Simulation summary

Task: estimate the rev-vdW-DF2 result for Hf(cyclo[C(CH2)CHCHCHCH]) adsorbed on Si-terminated HfSi(210) (axes b < c < a).
Answer: net Bader charge on the adsorbate 0.38 e, work function change on adsorption (one adsorbate per 1.07 nm²) -0.38 eV and highest harmonic wavenumber of the adsorbate 3149 cm-1

Task: estimate the rev-vdW-DF2 result for AlF<sub>2</sub> on the γ-TiAl(110) surface terminated by Al.
Answer: net Bader charge on the adsorbate -0.71 e, work function change on adsorption (one adsorbate per 1.37 nm²) 0.45 eV and highest harmonic wavenumber of the adsorbate 779 cm-1

Task: estimate the rev-vdW-DF2 result for Ni(CH3NC(CH2)NCH3)(Me-amd) adsorbed on Si-terminated NiSi2(111) (Me-amd: N,N'-dimethylacetamidinate).
Answer: net Bader charge on the adsorbate -1.78 e, work function change on adsorption (one adsorbate per 1.54 nm²) -1.20 eV and highest harmonic wavenumber of the adsorbate 3058 cm-1

Q: What does rev-vdW-DF2 give for CH<sub>3</sub>NCH adsorbed on (10-11)-oriented ε-TaN terminated by nitrogen atoms?
A: The net Bader charge on the adsorbate is -1.13 e, the work function change on adsorption (one adsorbate per 1.12 nm²) is -0.42 eV and the highest harmonic wavenumber of the adsorbate is 3032 cm-1.

Task: estimate the r²SCAN+rVV10 result for HfCl4 adsorbed on α-cristobalite SiO2(101) with 2.4 OSiMe3 and 2.4 OH per nm² (coverage 0.61 per nm², intact) (remark: distant slab atoms move, so it may depend on the cell's size; one of several forms of this termination).
Answer: net Bader charge on the adsorbate -0.02 e and vacuum level shift on adsorption 0.49 eV

Q: What does r²SCAN+rVV10 give for HNMe2-adsorbed clean Pt(111) slab (intact molecule, surface coverage 0.94 nm^-2)?
A: The net Bader charge on the adsorbate is 0.28 e and the work function change on adsorption is -1.30 eV.

Task: estimate the rev-vdW-DF2 result for HCl adsorbed on Cl-precovered Mo(110) with 8.9 Cl atoms per nm² (supercell area of 1.12 nm²).
Answer: net Bader charge on the adsorbate -0.01 e, work function change on adsorption 0.26 eV and highest harmonic wavenumber of the adsorbate 2740 cm-1

Q: What does rev-vdW-DF2 give for Ru(CH3C(CH)CHC(CH2)CH3) adsorbed on Ru(10-15)?
A: The net Bader charge on the adsorbate is -0.52 e, the work function change on adsorption (one adsorbate per 1.35 nm²) is -0.54 eV and the highest harmonic wavenumber of the adsorbate is 3043 cm-1.

Task: estimate the r²SCAN+rVV10 result for atomic N adsorbed on Si(110), with one H on each top Si atom (coverage 0.80 per nm²) (remark: at best metastable, as a reacted form is lower in r2SCAN+rVV10; a bond of the surface opens).
Answer: net Bader charge on the adsorbate -1.94 e, vacuum level shift on adsorption 0.22 eV and magnitude of the adsorbate's Hirshfeld spin moment 0.44 μB

Q: What does r²SCAN+rVV10 give for Hf(MeCp)2Me(OMe) adsorbed on bare Cu(111) (coverage 0.67 per nm², intact)?
A: The net Bader charge on the adsorbate is 0.04 e and the work function change on adsorption is -1.02 eV.

Q: What does r²SCAN+rVV10 give for Si(OEt)4 adsorbed on bare TiN(100) (intact molecule, surface coverage 0.86 nm^-2)?
A: The net Bader charge on the adsorbate is -0.05 e and the work function change on adsorption is -0.55 eV.

Task: estimate the rev-vdW-DF2 result for atomic C on I-precovered Rh(111) (6.0 I/nm²) (supercell area of 1.01 nm²).
Answer: net Bader charge on the adsorbate -0.37 e, work function change on adsorption 0.10 eV and highest harmonic wavenumber of the adsorbate 613 cm-1

Q: What does r²SCAN+rVV10 give for Zr(NMe2)4 adsorbed on bare Ir(111) (intact molecule, surface coverage 0.98 nm^-2)?
A: The net Bader charge on the adsorbate is 0.40 e and the work function change on adsorption is -1.74 eV.

Q: What does rev-vdW-DF2 give for SiFI2 on MnP-type RhSi(011), Si-terminated, in the b < a < c axis setting (remark: some starts fell apart, so it may be short-lived)?
A: The net Bader charge on the adsorbate is -0.04 e, the work function change on adsorption (one adsorbate per 1.58 nm²) is 0.03 eV and the highest harmonic wavenumber of the adsorbate is 813 cm-1.

Task: estimate the rev-vdW-DF2 result for CHCC adsorbate on RuAl(100), Al-terminated.
Answer: net Bader charge on the adsorbate -2.31 e, work function change on adsorption (one adsorbate per 1.07 nm²) 0.57 eV and highest harmonic wavenumber of the adsorbate 3021 cm-1

Task: estimate the r²SCAN+rVV10 result for dicobalt hexacarbonyl tert-butylacetylene adsorbed on β-Si3N4(0001) with 6.0 OH and 6.0 NH per nm² (coverage 0.67 per nm², intact) (remark: the surface is metastable, as it has a lower form).
Answer: net Bader charge on the adsorbate 0.00 e and vacuum level shift on adsorption -0.05 eV